First-principles data

CrNb2CN2 (space group Immm), (010) plane strained biaxially by -1.5% by PBEsol+DMFT -> calculated band-gap energy 0.00 eV
CsRbAu2Cl2F4 (space group Cm) by HSEsol -> calculated band-gap energy 2.60 eV
Cd4STe3 (space group Amm2) by evGW0@r2SCAN -> calculated band-gap energy 1.14 eV
MgTiFe4 (space group F-43m) by HSE (remark: doubtful) -> calculated band-gap energy 0.00 eV